Computed values

r2SCAN+U predicts that LiMnFeO4 (Imma) has a net magnetic moment μ of 0.3 Bohr magnetons per atom.

r2SCAN+rVV10 predicts that O6P4 (P21/m, no. 11) has a net magnetic moment μ of 0.0 Bohr magnetons per atom.